With RPBE//rev-vdW-DF2, we obtain for the reaction RuCp2* + O* → Ru(cyclo[CCHCHCHCH])(Cp)* + OH* on Ru(0001) (remark: this method puts whole depositions too far uphill) a reaction energy (each species adsorbed separately) of -1.06 eV.

With rev-vdW-DF2, we obtain for loss of one H atom from adsorbed C$_{2}$H$_{5}$ to the surface, forming CH$_{3}$CH* and H*, on Si-terminated Mo$_{5}$Si$_{3}$(110) (remark: not checked against measurements) a reaction energy (each species adsorbed separately) of -0.09 eV.

With rev-vdW-DF2, we obtain for Al–I bond scission on Al-terminated Al$_{3}$Ti(110) (*Al(N(CH$_{3}$)$_{2}$)I2 → *Al(N(CH$_{3}$)$_{2}$)I + *I) (remark: this method puts whole depositions too far uphill) a reaction energy (each species adsorbed separately) of 0.03 eV.

Calculations on the reaction CH3CH(C)CH3* → CH3C(C)CH3* + H* on Al-terminated γ-TiAl(110) with r2SCAN+rVV10//rev-vdW-DF2 (remark: not checked against measurements; the slab's lower magnetic state isn't used) yield a reaction energy (each species adsorbed separately) of 0.02 eV.

Calculations on the decomposition of adsorbed Rh(CH$_{3}$C(CH$_{2}$)CH$_{3}$)(PF$_{3}$)$_{2}$ to adsorbed Rh(PF$_{3}$)$_{2}$ and CH$_{3}$C(CH$_{2}$)CH$_{3}$ species on the Al/Rh-terminated (110) surface of RhAl with optB88-vdW//rev-vdW-DF2 (remark: this method puts whole depositions too far uphill; a bond is so stretched that an adsorbate may be little more than its pieces) yield a reaction energy (each species adsorbed separately) of -0.42 eV.

Calculations on the reaction Mo(C6H6)2 → C12H11Mo* + H* (by C-H scission) at a full inhibitor layer of acetic acid (bound by AcOH → C2H3O* + O* + ½ H2; 3.9 per nm²) on pristine Mo(110) (surface cell area 1.54 nm²) with optB88-vdW//r2SCAN+rVV10 (remark: not checked against measurements; a structure isn't fully relaxed) yield a reaction energy (from the separated reactants to the adsorbed products) of 0.57 eV.

Calculations on SiHOCH(CH$_{2}$N(CH$_{3}$)$_{2}$)(CH$_{3}$)* → SiOCH(CH$_{2}$N(CH$_{3}$)$_{2}$)(CH$_{3}$)* + H* on the Cu(111) surface with r2SCAN+rVV10//rev-vdW-DF2 (remark: not checked against measurements) yield a reaction energy (each species adsorbed separately) of 0.05 eV.

With optB88-vdW//rev-vdW-DF2, we obtain for the reaction CH2NH2* → CHNH2* + H* on Al-terminated Al3Ta(110) (remark: not checked against measurements) a reaction energy (each species adsorbed separately) of 1.07 eV.

With rev-vdW-DF2, we obtain for the reaction RhCp(CO)* → Rh(CO)* + (Cp)* on Rh(211) (remark: this method puts whole depositions too far uphill) a reaction energy (each species adsorbed separately) of 0.00 eV.

With r2SCAN+rVV10//rev-vdW-DF2, we obtain for the decomposition of chemisorbed or physisorbed C$_{2}$H$_{2}$ to surface-bound CHC and H on Al/Co-terminated CoAl(110) (remark: not checked against measurements; the slab's lower magnetic state isn't used) a reaction energy (each species adsorbed separately) of 0.30 eV.

With r2SCAN+rVV10//rev-vdW-DF2, we obtain for the dissociation step *CHCHC → *CHC + *CH on the (100) facet of TiN terminated by both N and Ti (remark: not checked against measurements) a reaction energy (each species adsorbed separately) of 1.26 eV.

Calculations on splitting of chemisorbed MoOCl into adsorbed MoO and a chlorine adatom on Si-terminated MoSi$_{2}$(112) with the tetragonal structure with rev-vdW-DF2 (remark: this method puts whole depositions too far uphill) yield a reaction energy (each species adsorbed separately) of 0.13 eV.

Calculations on the dissociation step *Al(CH$_{3}$)$_{2}$BrCl → *Al(CH$_{3}$)BrCl + *CH$_{3}$ on the (111) facet of Al$_{3}$Sc terminated by both Al and Sc with optB88-vdW//rev-vdW-DF2 (remark: this method puts whole depositions too far uphill) yield a reaction energy (each species adsorbed separately) of -0.27 eV.

Calculations on CH$_{3}$C(CH)NCCH$_{2}$* dissociation to CH$_{3}$CCH* + CH$_{2}$CN* on CoSi$_{2}$(111)-Si with rev-vdW-DF2 (remark: not checked against measurements) yield a reaction energy (each species adsorbed separately) of 0.23 eV.

Calculations on the reaction [C6H5N]H* + Hf(NMe2)4 → [C6H5N]Hf(NMe2)3* + HNMe2 (Hf(NMe2)4 = tetrakis(dimethylamido)hafnium) at a full inhibitor layer of aniline (bound by aniline + OH* → C6H6N* + H2O; 3.9 per nm²), less one molecule per cell, on OH-terminated amorphous Ta$_{2}$O$_{5}$ (4.7 OH nm⁻²) (surface cell area 1.27 nm²) with HSE06-D3(BJ)//r2SCAN+rVV10 (remark: not checked against measurements; one patch of a glass that a learned potential made; the slab has a lower form) yield a reaction energy (from the separated reactants to the adsorbed products) of -0.52 eV and a reaction energy (from the separated reactants to the separated products) of -0.26 eV.

With r2SCAN+rVV10//rev-vdW-DF2, we obtain for the reaction ring-C6* → chain-C6* on Si-terminated PtSi(011) (axes b < a < c) (chain-C6: a chain of bare carbon atoms, ring-C6: a ring of bare carbon atoms) (remark: not checked against measurements) a reaction energy (each species adsorbed separately) of -1.16 eV.

Calculations on CNC(CH3)(O)NC* dissociation to CNC(CH3)NC* + O* at the (111) surface of nickel with RPBE//rev-vdW-DF2 (remark: not checked against measurements) yield a reaction energy (each species adsorbed separately) of -1.51 eV.

Calculations on the step Ir(c-CCHCHCHCH)(CO)$_{2}$(ad) → Ir(CO)$_{2}$(ad) + c-CCHCHCHCH(ad) at the Al/Ir-terminated (110) face of IrAl with optB88-vdW//rev-vdW-DF2 (remark: this method puts whole depositions too far uphill) yield a reaction energy (each species adsorbed separately) of 0.42 eV.

With optB88-vdW//r2SCAN+rVV10, we obtain for the reaction O-H* + MoOF4 → O-MoOF3* + HF on model native oxide of Mo: a-MoO$_{3}$, 4.1 OH nm⁻² (surface cell area 1.46 nm²) (remark: not checked against measurements; one patch of a glass that a learned potential made; other bonds change too; the product isn't quite the equation's) a reaction energy (from the separated reactants to the separated products) of 0.11 eV.

With HSE06-D3(BJ)//r2SCAN+rVV10, we obtain for the ligand transfer O* + NbF5 → O-NbF4* + F*, which hands F to a top Hf atom (originally bonded to 5 O) on bare amorphous HfO$_{2}$ surface (1.19 nm² supercell) (remark: not checked against measurements; one patch of a glass that a learned potential made) a reaction energy (from the separated reactants to the product) of -3.43 eV.

With optB88-vdW//r2SCAN+rVV10, we obtain for the reaction O-H* + MoO2Cl2 → O-MoO2Cl* + HCl at a full inhibitor layer of acetic acid (bound by AcOH + OH* → C2H3O2* + H2O; 3.4 per nm²), less one molecule per cell, on OH-terminated amorphous SiO$_{2}$ (4.1 OH nm⁻²) (surface cell area 1.45 nm²) (remark: not checked against measurements; one patch of a glass that a learned potential made; the separated products may be too high; the slab has a lower form) a reaction energy (from the separated reactants to the separated products) of -0.05 eV.

With optB88-vdW//r2SCAN+rVV10, we obtain for the reaction [S]* + Mo(NMe2)4 → NMe2* + [S]Mo(NMe2)3* (Mo(NMe2)4 = tetrakis(dimethylamido)molybdenum) at a full inhibitor layer of butanethiol (bound by BuSH → C4H9* + S* + ½ H2; 2.7 per nm²) on bare W(110) (1.48 nm² cell) (remark: not checked against measurements) a reaction energy (from the separated reactants to the adsorbed products) of -1.07 eV and a reaction energy (from the separated reactants to the separated products) of 1.35 eV.

Calculations on SiBr$_{3}$N(CH$_{3}$)$_{2}$(ads) → N(CH$_{3}$)$_{2}$(ads) + SiBr$_{3}$(ads) on TiSi(210) (Si termination, cell axes b < c < a) with RPBE//rev-vdW-DF2 (remark: not checked against measurements) yield a reaction energy (each species adsorbed separately) of -0.76 eV.

With rev-vdW-DF2, we obtain for the step HF* + O* → OH* + F* on the (211) facet of Ir (remark: not checked against measurements) a reaction energy (each species adsorbed separately) of -0.56 eV.

With RPBE//r2SCAN+rVV10, we obtain for the reaction O-H* + AlCl3 → O-AlCl2* + HCl (first ligand exchange) on hydroxylated wurtzite ZnO(0001), with 5.6 bridging OH per nm² (1.08 nm² cell) (remark: not checked against measurements; the polar slab has an unscreened field) a reaction energy (from the separated reactants to the separated products) of -1.57 eV, a reaction energy (from the separated reactants to the separated products, at the best site found) of -1.51 eV, a reaction energy (from the separated reactants to the adsorbed products, before desorption) of -1.77 eV and a desorption energy of the gaseous product of 0.20 eV.

With optB88-vdW//rev-vdW-DF2, we obtain for the reaction Rh(cyclo[CCHCHCHCH])(C2H4)2* → Rh(C2H4)2* + cyclo[CCHCHCHCH]* on Si-terminated MnP-type RhSi(011) (axes b < a < c) (remark: this method puts whole depositions too far uphill) a reaction energy (each species adsorbed separately) of -0.42 eV.

With RPBE//rev-vdW-DF2, we obtain for the dissociation of adsorbed CCN into adsorbed C2 and adsorbed N on the Ru/Si-terminated (110) surface of CsCl-type RuSi (remark: not checked against measurements) a reaction energy (each species adsorbed separately) of 0.94 eV.

Calculations on the reaction HfCp(OMe)3 → Hf(C5H5)(OMe)2* + OMe* (HfCp(OMe)3 = (cyclopentadienyl)trimethoxohafnium) on amorphous Al2O3 with 7.2 OH per nm² (1.11 nm² cell) with r2SCAN+rVV10 (remark: not checked against measurements; one patch of a glass that a learned potential made; the slab has a lower form) yield a reaction energy (from the separated reactants to the adsorbed products) of -1.76 eV.

With r2SCAN+rVV10//rev-vdW-DF2, we obtain for the reaction TiI4* + SiH3* → TiI3* + SiH3I* on Si-terminated C54-TiSi2(111) (remark: this method puts whole depositions too far uphill; a pose with a barely broken bond is lower) a reaction energy (each species adsorbed separately) of -0.03 eV.

With r2SCAN+rVV10, we obtain for the reaction Si-C + H2 → Si-H + H-C of one molecule with one Si-C bond in a-SiC:H with 42 at.% H (modeled as Si$_{40}$C$_{44}$H$_{60}$) (lowest obtained in a survey of bonds of the same type) (remark: this method missed its lab check on reaction energies; the glass is a bond-switching model) a reaction energy (from the free gas and the empty glass, negative if favourable) of -0.84 eV.

With r2SCAN+rVV10//rev-vdW-DF2, we obtain for NH$_{3}$* + O* -> NH$_{2}$* + OH* on Ni/Si-terminated NiSi (111) (remark: not checked against measurements) a reaction energy (each species adsorbed separately) of 0.03 eV.

With rev-vdW-DF2, we obtain for the reaction Ta(N(CH3)2)N* → Ta(N(CH3)2)* + N* on N-terminated ε-TaN(10-11) (remark: this method puts whole depositions too far uphill) a reaction energy (each species adsorbed separately) of 1.07 eV.